{"formula": "Al₂Ga₂AsSb₃", "sg": "R3m", "case": "(0001) biaxial strain, ε = -1%", "xc": "PBEsol", "lattice parameter a [Å]": 4.228, "cell length c [Å]": 42.01, "density [g/cm^3]": 4.854, "average distance from each atom to its closest neighbor [Å]": 2.571, "shortest As–neighbor distance in the first coordination shell [Å]": 2.462, "longest As bond length in the first coordination shell [Å]": 2.546}
{"formula": "TlInSSe", "sg": "P4/mmm", "case": "at 0.5 GPa", "xc": "PET-OMAD-S (machine-learned potential)", "cell volume per atom [A^3/atom]": 23.8}